At the r²SCAN+U level, CaV3O8 in C2/m, no. 12 shows a G of 41 GPa and a modulus of elasticity in tension of 102 GPa. At the r2SCAN meta-GGA level, MgCu3 in P6_3/mmc, no. 194 shows a G of 44 GPa and a modulus of elasticity in tension of 116 GPa. According to r²SCAN+rVV10, ZrGe3 in Cmcm, no. 63 has a G of 75 GPa and a modulus of elasticity in tension of 183 GPa. According to r2SCAN meta-GGA, Mn2V3O8 in C2/m, no. 12 has a G of 52 GPa and a modulus of elasticity in tension of 141 GPa. At the r²SCAN+rVV10 level, Ga7AlN8 in P3m1, no. 156 shows a G of 116 GPa and a modulus of elasticity in tension of 291 GPa. According to r²SCAN+rVV10, Ag2BiO3 in Pnn2, no. 34 has a G of 11 GPa and a modulus of elasticity in tension of 31 GPa. According to r2SCAN meta-GGA, Mn4Ru3Ga2 in P-1, no. 2 has a G of 65 GPa and a modulus of elasticity in tension of 170 GPa. According to r2SCAN meta-GGA, Tb5Pd2Sb in I4/mcm, no. 140 has a G of 23 GPa and a modulus of elasticity in tension of 63 GPa. At the r2SCAN meta-GGA level, ScNbGe in P4/nmm, no. 129 shows a G of 45 GPa and a modulus of elasticity in tension of 120 GPa. At the r²SCAN+rVV10 level, Ti2VIn in Cmcm, no. 63 shows a G of 60 GPa and a modulus of elasticity in tension of 151 GPa. According to r2SCAN meta-GGA, YRuIn5 in P4/mmm has a G of 42 GPa and a modulus of elasticity in tension of 108 GPa. At the r2SCAN meta-GGA level, Ca5Si2N6 in C2/m shows a G of 52 GPa and a modulus of elasticity in tension of 133 GPa. At the r2SCAN meta-GGA level, FeCo2Ga3 in P4/mmm, no. 123 shows a G of 81 GPa and a modulus of elasticity in tension of 207 GPa. At the r2SCAN meta-GGA level, Y3BiO6 in R-3 shows a G of 56 GPa and a modulus of elasticity in tension of 148 GPa. According to r²SCAN+rVV10, CBrF3 in P2_1/c, no. 14 has a G of 5 GPa and a modulus of elasticity in tension of 12 GPa. According to r2SCAN meta-GGA, Li3Cd3Sn in R-3m has a G of 25 GPa and a modulus of elasticity in tension of 63 GPa.